DFT results

| Formula | Case | Method | Remark | Result |
|---|---|---|---|---|
| dried amorphous SiO₂ surface with strained, exposed Si and a free OH density of 1.4 nm⁻² | O atom (in C2H3O2; bonded to C, and to Si of the surface) of reacted acetic acid (split into C2H3O2 (on Si) and H (on O)), 0.69 nm⁻² coverage | r2SCAN ΔSCF on r2SCAN+rVV10 geometries | its lab check passed, but had no case like this; one small patch, and a learned potential made the glass; the surface is metastable, as it has a lower form; other products may be lower | core-level O 1s binding energy (from the vacuum level of the adsorbate-free surface, calibrated to one measured line) 539.16 eV; core-level O 1s binding-energy shift (relative to the substrate's own line) 0.99 eV; initial-state part of the O 1s shift (relative to the substrate's own line) 0.92 eV; final-state (screening) part of the O 1s shift (relative to the substrate's own line) 0.07 eV |
| amino-functionalized (001) facet of monoclinic-phase HfO₂, carrying 3.8 NH₂ bridges and 3.8 OH bridges per nm² | surface O atom (bonded to 3 Hf; 1.8 Å below the surface's top heavy atom; one of 4 alike) | PBEsol ΔSCF on r2SCAN+rVV10 geometries | its lab check passed, but had no case like this; the surface is metastable, as it has a lower form | core-level O 1s binding energy (from the vacuum level, calibrated to one measured line) 534.69 eV; core-level O 1s binding-energy shift (relative to the substrate's own line) -0.12 eV |
| amorphous Al2O3 with 7.2 OH per nm² | surface O atom (bonded to H and 2 Al; donating an H bond to O; 2.5 Å below the adsorbate-free surface's top heavy atom) beside intact adsorbed SiF4, coverage 0.90 per nm² | PBEsol ΔSCF on r2SCAN+rVV10 geometries | its lab check passed, but had no case like this; one small patch, and a learned potential made the glass; the surface is metastable, as it has a lower form; a bond of the surface opens | core-level O 1s binding energy (from the vacuum level of the adsorbate-free surface, calibrated to one measured line) 538.09 eV; core-level O 1s binding-energy shift (relative to the substrate's own line) 2.05 eV |